First-principles data

compound	space group	method	remark	formation energy [eV/atom]
Sc3IrRhGa	I4/mmm	PET-MAD-S 1.6 (machine-learned potential)	-	-0.96
LaCuPO	R-3m	PBEsol	-	-1.79
Ti6O	P-31m	PBEsol	-	-0.86
GePb5C2	Pm	BEEF-vdW	doubtful: it includes the strain energy of another functional's geometry	0.56